{"compound": "diamond cubic silicon", "system": "Nb_i center, charge +2, spin 3/2, about Td symmetry", "method": "DD-PBE0 on HSE06 geometries", "remark": "sensitive to the k-mesh", "net spin on all the Nb atoms [electrons]": 1.02, "net spin on all the Si atoms [electrons]": 1.98}
{"compound": "a-InGaZnO4 (cooling rate 3 K/ps)", "system": "O atom (bonded to 1 Ga and 2 Zn; 2.74 Å from the defect) at interstitial H (charge -1; as a hydroxyl; nearest metals Ga at 2.4 Å, Zn at 2.5 Å, Ga at 2.5 Å, Zn at 2.7 Å and Zn at 2.8 Å)", "method": "LAK on r2SCAN geometries", "remark": "such values missed their lab check; a learned potential made the glass; it may ionize in a larger cell; metals trap two of the electrons, and in HSE06 such forms are almost never as stable as charge +1; includes a lasting rearrangement of the glass", "quadrupole coupling C_Q of ¹⁷O [MHz]": 4.53}
{"compound": "Ru(C2H4)Cl3* → RuCl3* + C2H4* on Ru(0001)", "method": "harmonic transition-state theory on rev-vdW-DF2", "remark": "this method missed its lab check on barriers; further bonds break past the saddle", "log10 of the forward rate constant in s⁻¹ (200 °C)": 7.5, "log10 of the forward rate constant in s⁻¹ (300 °C)": 8.5, "log10 of the forward rate constant in s⁻¹ (400 °C)": 9.2, "log10 of the backward rate constant in s⁻¹ (300 °C, per site at unit coverages)": 9.9}
{"compound": "gaseous TiFCl⁺", "system": "doublet, cation of: chlorofluorotitanium", "method": "ωB97X-D3(BJ)", "zero-point energy [eV]": 0.092}
{"compound": "the gas-phase reaction MoCl5(SMe2) → MoCl5 + Me2S", "method": "PBE0-D3(BJ)", "remark": "this method missed its lab check", "bond dissociation enthalpy at 298 K [kJ/mol]": 86.7, "reaction entropy at 298 K and 1 bar [J/(mol K)]": 164}
{"compound": "cyclo[CCHCCHCH] adsorbed on N-terminated ε-TaN(10-11)", "method": "rev-vdW-DF2", "remark": "this method missed its lab check", "formation energy (against CH4(g) and H2(g)) [eV]": 5.02}
{"compound": "low-cristobalite SiO2(101) (single-silanol coverage: 4.9 nm⁻²)", "system": "band of the O-H stretch of weakly hydrogen-bonded OH bonded to Si (one mode per cell) at the reacting site after the step O-MoCl4* + H2O → O-MoCl3(OH)* + HCl (earlier: MoCl5 binds at O-H and loses Cl as HCl), 1.6 nm² cell", "method": "r2SCAN+rVV10", "remark": "the product may have lower forms", "mean length of the stretching bonds [Å]": 0.973, "Cartesian force constant between the bond's two atoms (along the bond) [eV/Å²]": 43.5, "hydrogen-bond length from H to Cl [Å]": 2.23}
{"compound": "bare amorphous Al2O3", "system": "reaction Al* + WF6(g) → [1 W in Al's place, with 3 F adsorbed]* + AlF3(g) at a top Al atom (originally bonded to 3 O), 1.11 nm² cell", "method": "HSE06-D3(BJ)//r2SCAN+rVV10", "remark": "not checked against measurements; one patch of a glass that a learned potential made", "reaction energy of the conversion [eV]": -3.26}
{"compound": "wurtzite-type GaN with scandium substituted on 50% of the cation sites", "system": "(0001) film at -3% biaxial strain, one quasi-random Ga24Sc24N48 cell, single domain", "method": "r2SCAN+rVV10", "clamped-ion piezoelectric constant e33 [C/m²]": -1.00, "internal-strain part of the piezoelectric constant e33 [C/m²]": 2.37, "clamped-ion elastic constant C33 [GPa]": 348}
{"compound": "dangling bond on an As atom back-bonded to two Ga atoms close to the As-terminated GaAs(001)/Al2O3 interface", "system": "0.7 Å into the GaAs from interface 1, the upper As-terminated (001) face of GaAs against Al2O3", "method": "HSE06", "remark": "one site in one model; this method failed its lab check on Si and SiC; includes rebonding", "mass-weighted displacement ΔQ between the charge states (+1/-1) [amu^½ Å]": 11.6}
{"compound": "Gd-doped m-Hf0.5Zr0.5O2 (P21/c), 6.25 cat% Gd, with 1.56% compensating O vacancies", "system": "clamped to the polar phase's (111) plane at +2% biaxial strain, in its own lowest orientation, one quasi-random Hf15Zr15Gd2O63 cell", "method": "HSE06 on r2SCAN+rVV10 geometries", "remark": "not checked against measurements", "energy relative to the polar Pca21 film [meV per formula unit]": 4.3}
{"compound": "aqueous conversion of [Fe(C3H7NO2)(OH)(H2O)4]²⁺ (octahedral, sextet, ligand bound by 1 carboxyl O, protonated at amine N) to [Fe(C3H6NO2)(H2O)4]²⁺ (octahedral, sextet, ligand bound by 1 amine N and 1 carboxyl O)", "system": "balanced by liquid water; ligand, in any protonation state: L-alaninate", "method": "PBE0-D3(BJ)/SMD//B3LYP-D4 with no outer waters", "remark": "not checked against measurements", "standard Gibbs energy change at 25 °C [kJ/mol]": 7.9}
{"compound": "LuPd2Ge", "space_group": "Pnma", "system": "r2SCAN structure, axes c < b < a", "method": "PBEsol + Boltzmann transport with a constant mean free path", "remark": "the same calculation in r2SCAN missed its lab check", "apparent carrier density from the size of the mean Hall coefficient at 295 K [×10²² cm⁻³]": 1.19, "Hall mobility at 295 K per nm of mean free path [cm²/(V s)]": 1.66}
{"compound": "bond scission of adsorbed CH3I that gives CH3* and I* on cobalt (0001)", "method": "r2SCAN+rVV10//rev-vdW-DF2", "remark": "not checked against measurements", "reaction energy (each species adsorbed separately) [eV]": -1.86}
{"compound": "gaseous Ta(OEt)", "system": "name: ethoxotantalum", "method": "binary-encounter-Bethe (BEB) theory on Hartree-Fock orbitals with an ωB97M-V threshold", "remark": "not checked against measurements; Hartree-Fock's electronic state may differ from DFT's", "total electron-impact ionization cross section at 50 eV [Å²]": 12.2, "total electron-impact ionization cross section at 70 eV [Å²]": 12.5, "total electron-impact ionization cross section at 100 eV [Å²]": 12.0, "total electron-impact ionization cross section at 200 eV [Å²]": 9.43, "total electron-impact ionization cross section at 500 eV [Å²]": 5.52, "total electron-impact ionization cross section at 1000 eV [Å²]": 3.35}
{"compound": "bare TiC(100)", "system": "recoil ejection of C from the surface, kick along the outward normal to the C atom, which has 5 C-Ti bonds to the surface and is outermost, 0.75 nm² cell at 0 K, one trajectory after a recoil of 9.722 eV", "method": "r2SCAN molecular dynamics", "kinetic energy of the C along the normal (at 4.38 fs) [eV]": 8.79, "kinetic energy of the C along the normal (at 9.17 fs) [eV]": 6.58, "kinetic energy of the C along the normal (at 13.88 fs) [eV]": 4.57, "kinetic energy of the C along the normal (at 20.71 fs) [eV]": 3.14, "kinetic energy of the C along the normal (at 28.97 fs) [eV]": 2.10, "kinetic energy of the C along the normal (at 37.34 fs) [eV]": 1.44}
{"compound": "silyl-transfer reaction IrCl3 + SiH4 → Ir(SiH3)Cl2 + HCl in the gas phase", "method": "CCSD(T)//ωB97X-D3(BJ)", "remark": "not checked against measurements; a large T1 diagnostic; strong spin-orbit coupling is left out", "reaction enthalpy at 298 K [kJ/mol]": -88.9}
{"compound": "Ru2NbAl", "space_group": "Fm-3m", "method": "TASK", "remark": "not checked against measurements; it has a gap in HSE06, so may be no metal", "ballistic conductance per area (across the (001) plane) [×10¹⁵ S/m²]": 0.0175, "ballistic conductance per area (across the (110) plane) [×10¹⁵ S/m²]": 0.0189, "ballistic conductance per area (across the (111) plane) [×10¹⁵ S/m²]": 0.0197, "ballistic conductance per area (mean over all planes) [×10¹⁵ S/m²]": 0.0188}
{"compound": "reaction cyclo[C(CF3)CHC(CF3)OSiHO]* → SiHOC(CF3)(CHC(CF3)(O))* on Ir(211)", "method": "optB88-vdW//rev-vdW-DF2", "remark": "the same calculation in rev-vdW-DF2 missed its lab check", "activation barrier from the adsorbed reactant [eV]": 0.72}
{"compound": "4H-silicon carbide", "space_group": "P63mc", "system": "F_C center, on the quasi-cubic site of C, net spin 0 μB at charge +3 and 1 μB at charge +2, in a metastable form at charge +3", "method": "HSE06 + one-dimensional multiphonon theory", "remark": "one charge is never the lowest (negative U); the repulsion is overstated; such values missed their lab check badly, and real capture can be far faster", "direct multiphonon capture cross-section at 300 K (hole capture at charge +2) [cm²]": 1.3e-21, "direct multiphonon capture cross-section at 150 K (hole capture at charge +2) [cm²]": 3.4e-23, "direct multiphonon capture cross-section at 450 K (hole capture at charge +2) [cm²]": 8.4e-21, "direct multiphonon capture coefficient at 300 K (hole capture at charge +2) [cm³/s]": 1.2e-14, "activation energy of the capture cross-section near 300 K (hole capture at charge +2) [eV]": 0.12}
{"compound": "gaseous Ru(acac)3", "system": "name: tris(acetylacetonato)ruthenium", "method": "ωB97X-D3(BJ)", "shortest Ru-O distance (center to ligand) [Å]": 1.995, "longest Ru-O distance (center to ligand) [Å]": 2.023, "smallest O-Ru-O angle [degrees]": 87, "largest O-Ru-O angle [degrees]": 178}
{"compound": "gaseous HfCl3(OSiH3)⁻", "system": "doublet, anion of: trichloro(siloxo)hafnium", "method": "ωB97X-D3(BJ)", "shortest Hf-Cl distance (center to ligand) [Å]": 2.433, "longest Hf-Cl distance (center to ligand) [Å]": 2.439, "Hf-O distance [Å]": 1.984, "smallest Cl-Hf-Cl angle [degrees]": 95, "largest Cl-Hf-Cl angle [degrees]": 147, "smallest Cl-Hf-O angle [degrees]": 93}
{"compound": "gas-phase reaction Ta(OH)4 → Ta(OH)3 + OH", "method": "a collision-limit estimate on ωB97M-V//PBE0-D3(BJ)", "remark": "not checked against measurements", "log10 of an upper bound on the high-pressure rate constant in s⁻¹ (200 °C)": -29.5, "log10 of an upper bound on the high-pressure rate constant in s⁻¹ (300 °C)": -21.3, "log10 of an upper bound on the high-pressure rate constant in s⁻¹ (400 °C)": -15.6}
{"compound": "non-crystalline Si3N4 with 4.3 surface NH2 and 4.3 surface NH per square nanometer", "system": "HfCl4 adsorbed on a full inhibitor layer of butyltrihydroxysilane (bound by Si(nBu)(OH)3 + NH2* → SiC4H11O3* + NH3; 3.4 per nm²), less one molecule per cell,, 1.16 nm² cell", "method": "ωB97M-V//r2SCAN+rVV10", "remark": "not checked against measurements; one patch of a glass that a learned potential made; the reference layer relaxed to a lower form; the slab has a lower form", "molecular adsorption energy (negative if bound) [eV]": -1.95}